Calculated properties

According to r2SCAN meta-GGA, copper nickel selenide (CuNiSe2) in P-1 has an electrons per atom (filled shells, Cu 3d) of 9.7, a band centre from the Fermi level (filled shells, Cu 3d) of -2.86 eV, an electrons per atom (filled shells, Ni 3d) of 8.8, a band centre from the Fermi level (filled shells, Ni 3d) of -1.99 eV, an electrons per atom (filled shells, Se 4p) of 4.6 and a band centre from the Fermi level (filled shells, Se 4p) of -4.19 eV.

According to r2SCAN meta-GGA, BaMg2Zn2Sn2 intermetallic in R-3m has an electrons per atom (filled shells, Ba 5p) of 6.0, a band centre from the Fermi level (filled shells, Ba 5p) of -14.16 eV, an electrons per atom (filled shells, Zn 3d) of 10, a band centre from the Fermi level (filled shells, Zn 3d) of -7.80 eV, an electrons per atom (filled shells, Sn 5s) of 1.7 and a band centre from the Fermi level (filled shells, Sn 5s) of -7.51 eV.

At the r2SCAN meta-GGA level, Ba5La intermetallic in P2/m shows an electrons per atom (filled shells, Ba 5p) of 6.0, a band centre from the Fermi level (filled shells, Ba 5p) of -14.57 eV, an electrons per atom (filled shells, La 5d) of 2.5, a band centre from the Fermi level (filled shells, La 5d) of -0.64 eV, an electrons per atom (filled shells, La 4f) of 0.1 and a band centre from the Fermi level (filled shells, La 4f) of -0.46 eV.

At the r2SCAN meta-GGA level, potassium copper palladium sulfide (KCuPdS5) in P2_1/m shows an electrons per atom (filled shells, K 3p) of 6.0, a band centre from the valence band top (filled shells, K 3p) of -13.60 eV, an electrons per atom (filled shells, Cu 3d) of 9.7, a band centre from the valence band top (filled shells, Cu 3d) of -2.23 eV, an electrons per atom (filled shells, Pd 4d) of 9.1 and a band centre from the valence band top (filled shells, Pd 4d) of -2.73 eV.

At the r2SCAN meta-GGA level, double perovskite barium yttrium tantalate in Fm-3m shows an electrons per atom (filled shells, O 2p) of 5.1 and a band centre from the valence band top (filled shells, O 2p) of -1.70 eV.

At the r2SCAN meta-GGA level, lanthanum nickel gallium arsenide (La2Ni4GaAs3) in P-4m2 shows an electrons per atom (filled shells, La 5d) of 2.3, a band centre from the Fermi level (filled shells, La 5d) of -2.96 eV, an electrons per atom (filled shells, La 4f) of 0.2, a band centre from the Fermi level (filled shells, La 4f) of -1.94 eV, an electrons per atom (filled shells, Ni 3d) of 8.9 and a band centre from the Fermi level (filled shells, Ni 3d) of -1.95 eV.

According to r2SCAN meta-GGA, ZrVCo4 intermetallic in F-43m has an electrons per atom (filled shells, Zr 4d) of 3.3, a band centre from the Fermi level (filled shells, Zr 4d) of -2.52 eV, an electrons per atom (filled shells, V 3d) of 3.9, a band centre from the Fermi level (filled shells, V 3d) of -1.39 eV, an electrons per atom (filled shells, Co 3d) of 7.8 and a band centre from the Fermi level (filled shells, Co 3d) of -2.51 eV.

At the r2SCAN meta-GGA level, Sn2IrNiMg2Li2 in P-4m2 shows an electrons per atom (filled shells, Ni 3d) of 9.0, a band centre from the Fermi level (filled shells, Ni 3d) of -1.61 eV, an electrons per atom (filled shells, Ir 5d) of 8.5, a band centre from the Fermi level (filled shells, Ir 5d) of -2.50 eV, an electrons per atom (filled shells, Sn 5s) of 1.5 and a band centre from the Fermi level (filled shells, Sn 5s) of -8.13 eV.